PBEsol predicts that the (100) surface plane of strontium palladium antimonide SrPdSb [I4_1md] (11.2 Å film) has a surface formation energy of 0.94 J/m2. r2SCAN gives the point defect Cd(Li) (14-fold site) in Li-Mg-Al compound Li3MgAl4 [P-4m2] (1 in 12) a density of states N(E) averaged over approximately E_F ± 0.4 eV of 0.309 states/eV per atom. HSE06+D3(BJ) predicts that the point defect Ta(Zr) in MoS2Te2Zr [Cm] (25% Ta) has a density of states N(E) averaged over approximately E_F ± 0.4 eV of 0.398 states/eV per atom. PBEsol predicts that the Co-Cu-Al compound CoCu3Al [I4mm] has a density of states N(E) averaged over approximately E_F ± 0.2 eV of 0.728 states/eV per atom, a degree of spin polarisation around E_F of -55.74 % and a largest single-site spin moment (m_max) of 1.638 Bohr magnetons. AM05 gives a thin (010)-oriented layer of strontium aluminum germanide Sr3Al2Ge2 (about 7 Å thick, with Sn for the outermost Al) an electron work function of 2.30 eV. PBEsol gives the (11-20) surface plane of magnesium yttrium nickel silicide MgYNi2Si2 [P-3m1] (4.0 Å film) a density of states N(E) averaged over approximately E_F ± 0.2 eV of 0.785 states/eV per atom. optB86b-vdW gives BaMo3Se3 [P63/m] a density of states N(E) averaged over approximately E_F ± 0.4 eV of 0.481 states/eV per atom. HSE06 gives Al6As5Sb [C222] a calculated widest DOS gap near the Fermi level E_F of 1.836 eV and a calculated E_gap (HOMO-LUMO) of 1.836 eV.